| Compound | System | Method | Remark | Stretched C-H bond length in the TS geometry (bond breaking) [Å] | abs(ν_imag) at the TS, rigid slab [cm⁻¹] | net atomic Bader charges summed over the adsorbate in the transition state [e] | Change in forward activation energy on including zero-point energy [eV] |
|---|---|---|---|---|---|---|---|
| CH3CH2CH2(a) → CH3CH2CH(a) + H(a) on the Si-terminated (112) face of the tetragonal polymorph of MoSi2 | - | rev-vdW-DF2 | the barrier may be too low, as DFT didn't follow the whole path | 1.73 | 741 | -1.07 | -0.16 |
| reaction Rh(acac)(cod)* → Rh(CH3C(O)CHC(CH2)O)(cod)* + H* on Rh(111) precovered with 10.2 H per nm² | 1.57 nm² cell, acac: acetylacetonate, cod: 1,5-cyclooctadiene | rev-vdW-DF2 | - | 1.49 | 887 | -0.28 | -0.14 |